Li3TaO4 (space group I-43m) (ion: H, by: interstitial, directions: 3) was studied in HSE06 (on a learned potential's structures, which DFT didn't relax again where its forces were small, with any size correction from that potential's own relaxations, and in HSE06's lattice), where its energy barrier for interstitial hydrogen migration in three dimensions with the HSE06 hybrid functional equals 0.35 eV. Within a search for hops corrected in HSE06 (with a learned potential, which alone relaxed some or all structures), scheelite-type LuVO4 (space group I41/a) (ion: H, by: interstitial, directions: 3) is found to have an energy barrier for interstitial hydrogen migration in three dimensions with the HSE06 hybrid functional of 0.60 eV. Within a search for hops corrected in HSE06 (with a learned potential, which alone relaxed some or all structures), Na3In2V3O12 (space group Ia-3d) (ion: H, by: interstitial, directions: 3) is found to have an energy barrier for interstitial hydrogen migration in three dimensions with the HSE06 hybrid functional of 0.73 eV. α-PbO2-type SnO2 (space group Pbcn) (ion: H, by: interstitial, directions: 3) was studied in HSE06 (on a learned potential's structures, which DFT didn't relax again where its forces were small, with any size correction from that potential's own relaxations, and in HSE06's lattice), where its energy barrier for interstitial hydrogen migration in three dimensions with the HSE06 hybrid functional equals 1.39 eV. Sr3SiO5 (space group P4/ncc) was studied in a search for hops corrected in HSE06 (with a learned potential, which alone relaxed some or all structures), where its energy barrier for interstitial hydrogen migration in three dimensions with the HSE06 hybrid functional equals 1.58 eV. Within a search for hops corrected in HSE06 (with a learned potential, which alone relaxed some or all structures), ThGeO4 (space group I41/a) (ion: H, by: interstitial, directions: 3) is found to have an energy barrier for interstitial hydrogen migration in three dimensions with the HSE06 hybrid functional of 1.09 eV. Within a search for hops corrected in HSE06 (with a learned potential, which alone relaxed some or all structures), rhombohedral KNbO3 (space group R3m) (ion: H, by: interstitial, directions: 3) is found to have an energy barrier for interstitial hydrogen migration in three dimensions with the HSE06 hybrid functional of 0.63 eV. Within a search for hops corrected in HSE06 (with a learned potential, which alone relaxed some or all structures), SO3 (space group P212121) (ion: H, by: interstitial, directions: 3) is found to have an energy barrier for interstitial hydrogen migration in three dimensions with the HSE06 hybrid functional of 0.20 eV. Sn3Ta4O16 (space group I-43m) (ion: H, by: interstitial, directions: 3) was studied in HSE06 (on a learned potential's structures, which DFT didn't relax again where its forces were small, with any size correction from that potential's own relaxations, and in HSE06's lattice), where its energy barrier for interstitial hydrogen migration in three dimensions with the HSE06 hybrid functional equals 0.80 eV. perovskite CaMnO3 (space group Pnma) (ion: H, by: interstitial, directions: 3) was studied in a search for hops corrected in HSE06 (with a learned potential, which alone relaxed some or all structures), where its energy barrier for interstitial hydrogen migration in three dimensions with the HSE06 hybrid functional equals 0.44 eV. Within a search for hops corrected in HSE06 (with a learned potential, which alone relaxed some or all structures), cubic SrTiO3 (space group Pm-3m) (ion: H, by: interstitial, directions: 3) is found to have an energy barrier for interstitial hydrogen migration in three dimensions with the HSE06 hybrid functional of 0.33 eV. pyrochlore Sc2Ge2O7 (ion: H, by: interstitial, directions: 3) was studied in a search for hops corrected in HSE06 (with a learned potential, which alone relaxed some or all structures), where its energy barrier for interstitial hydrogen migration in three dimensions with the HSE06 hybrid functional equals 0.54 eV. Within HSE06 (on a learned potential's structures, which DFT didn't relax again where its forces were small, with any size correction from that potential's own relaxations, and in HSE06's lattice), cubic SrMnO3 (ion: H, by: interstitial, directions: 3) is found to have an energy barrier for interstitial hydrogen migration in three dimensions with the HSE06 hybrid functional of 0.25 eV. Within a search for hops corrected in HSE06 (with a learned potential, which alone relaxed some or all structures), α-MoO3 (space group Pnma) (ion: H, by: interstitial, directions: 3) is found to have an energy barrier for interstitial hydrogen migration in three dimensions with the HSE06 hybrid functional of 0.61 eV. Within HSE06 (on a learned potential's structures, which DFT didn't relax again where its forces were small, with any size correction from that potential's own relaxations, and in HSE06's lattice), HoAsO4 (space group I41/amd) (ion: H, by: interstitial, directions: 3) is found to have an energy barrier for interstitial hydrogen migration in three dimensions with the HSE06 hybrid functional of 0.49 eV. Within a search for hops corrected in HSE06 (with a learned potential, which alone relaxed some or all structures), spinel Na2MoO4 (ion: H, by: interstitial, directions: 3) is found to have an energy barrier for interstitial hydrogen migration in three dimensions with the HSE06 hybrid functional of 0.20 eV.